Computed values

one hydrogen atom introduced into the amorphous Ru70Ta30 structure, one amorphous cell, bottleneck saddle of the minimum-barrier percolation path, Ru 1.70 Å, Ru 1.76 Å, Ta 1.98 Å nearby, zero-point energy excluded; r2SCAN meta-GGA (remark: this method missed its lab check on diffusion barriers; for H in metallic glasses such barriers are mostly above the measured ones; a learned potential made the glass); permeation activation energy EP per atom with respect to H2 gas: 0.34 eV; diffusion barrier: 0.62 eV
one sulfur atom introduced into the amorphous Ta4N5 structure, not ZPE-corrected, mean across cells; PBEsol on rescaled r²SCAN geometries (remark: not checked against measurements; leaves out a cell with no converged saddle; for H in metallic glasses such barriers are mostly above the measured ones; a learned potential made the glass); Ea per atom for permeation from triplet S2(g): 1.99 eV
one carbon atom introduced into the amorphous Ti47N33O20 structure, not ZPE-corrected, mean across cells; r2SCAN meta-GGA (remark: not checked against measurements; an unconverged hop may be higher; the chain of hops may not join up in DFT; for H in metallic glasses such barriers are mostly above the measured ones; a learned potential made the glass); solution energy plus diffusion barrier per atom, from diamond: 3.48 eV
one argon atom introduced into the amorphous Ta2N structure, in one cell, at the highest saddle of the easiest endless path, with nearby atoms Ta 2.42, Ta 2.44, Ta 2.51, N 2.58, N 2.59, N 2.61, Ta 2.72, Ta 3.01, Ta 3.01 Å away, without zero-point energy; RPBE on rescaled r²SCAN geometries (remark: not checked against measurements; for H in metallic glasses such barriers are mostly above the measured ones; a learned potential made the glass); activation energy of permeation per atom, from Ar gas: 8.89 eV